{"compound": "ordered Mg0.5Zn0.5O", "space_group": "No. 115", "system": "neutral Zn_Mg, 32-atom supercell", "method": "HSE06 hybrid DFT", "calculated widest band gap in the vicinity of the Fermi level [eV]": 3.318, "calculated ε(lowest unoccupied) − ε(highest occupied) [eV]": 3.318, "experimental value": "Mg0.5Zn0.5O (alloy): band gap 4.5 eV (film, metastable solid solution)"}
{"compound": "Ga6P3As2Sb", "space_group": "No. 6", "method": "HSE06 hybrid DFT", "calculated widest band gap in the vicinity of the Fermi level [eV]": 1.214, "calculated ε(lowest unoccupied) − ε(highest occupied) [eV]": 1.214}
{"compound": "ordered SnTe0.25S1.75", "system": "neutral v_S (site 3 of 3) in a sheet, 36-atom supercell", "method": "r2SCAN meta-GGA", "calculated widest band gap in the vicinity of the Fermi level [eV]": 1.194, "calculated ε(lowest unoccupied) − ε(highest occupied) [eV]": 0.000}
{"compound": "MnAlSi", "space_group": "No. 107", "system": "Ge_Si, 1 of 16 replaced", "method": "N12-SX", "calculated widest band gap in the vicinity of the Fermi level [eV]": 2.128, "calculated ε(lowest unoccupied) − ε(highest occupied) [eV]": 2.128}
{"compound": "RbK2P", "space_group": "Fm-3m", "system": "Bi substituting for P, 1 in 8", "method": "PBEsol+D3(BJ)", "calculated widest band gap in the vicinity of the Fermi level [eV]": 1.197, "calculated ε(lowest unoccupied) − ε(highest occupied) [eV]": 1.197}
{"compound": "Zr6Si2O15F", "space_group": "P1", "system": "close pair", "method": "HSE03", "remark": "doubtful: a hybrid seldom loses a moment, so this one has probably kept a false state from its start", "calculated widest band gap in the vicinity of the Fermi level [eV]": 4.203, "calculated ε(lowest unoccupied) − ε(highest occupied) [eV]": 0.630, "net magnetic moment of the simulation cell (spin only) [μ_B]": 0.000, "largest local magnetic moment (spin contribution) [μ_B]": 0.469}
{"compound": "MgZnSi2P4", "space_group": "I-4", "system": "Au substituting for Zn, 1 in 5", "method": "optB88-vdW", "calculated widest band gap in the vicinity of the Fermi level [eV]": 0.949, "calculated ε(lowest unoccupied) − ε(highest occupied) [eV]": 0.000}
{"compound": "Al2Te5", "space_group": "No. 12", "system": "Ge_Al, 1 of 10 replaced", "method": "HSE06+D3(BJ)", "calculated widest band gap in the vicinity of the Fermi level [eV]": 0.621, "net magnetic moment of the simulation cell (spin only) [μ_B]": 1, "largest local magnetic moment (spin contribution) [μ_B]": 0.220}
{"compound": "ScIn3Al4N8", "space_group": "P3m1", "method": "DD-r2SCANH", "calculated widest band gap in the vicinity of the Fermi level [eV]": 2.221, "calculated ε(lowest unoccupied) − ε(highest occupied) [eV]": 2.221}
{"compound": "MgS (magnesium monosulfide)", "space_group": "No. 136", "system": "As_S, 1 of 16 replaced", "method": "r2SCAN meta-GGA", "calculated widest band gap in the vicinity of the Fermi level [eV]": 2.226, "calculated ε(lowest unoccupied) − ε(highest occupied) [eV]": 0.980}
{"compound": "Hf2TiSe6", "system": "neutral Hf_Ti in a sheet, 36-atom supercell", "method": "HISS", "calculated widest band gap in the vicinity of the Fermi level [eV]": 1.310, "calculated ε(lowest unoccupied) − ε(highest occupied) [eV]": 1.310}
{"compound": "ScBi4SbTe9", "space_group": "No. 8", "system": "Ge_Bi (site 3 of 4), 1 of 12 replaced", "method": "rVV10", "calculated widest band gap in the vicinity of the Fermi level [eV]": 0.627, "calculated ε(lowest unoccupied) − ε(highest occupied) [eV]": 0.000}